Task: estimate the r2SCAN+rVV10 result for an orthorhombic (Pca2_1) Hf0.5Zr0.5O2(001) ferroelectric capacitor with O-terminated IrO2(100) electrodes at zero bias (8 cation planes thick, ordered alloy, rutile IrO2 strained to fit the film, abrupt single-domain model, polarization counted from cubic fluorite, with 1/2 O removed for each outermost cation at its top interface, polarized away from the top interface, at the interface that the polarization points away from) (remark: not checked against measurements; the film reconstructed here).
Answer: areal density of contacts from the film's Zr to the electrode's Ir 8.8 per nm², shortest length of contacts from the film's Zr to the electrode's Ir 2.81 Å and mean length of contacts from the film's Zr to the electrode's Ir 3.25 Å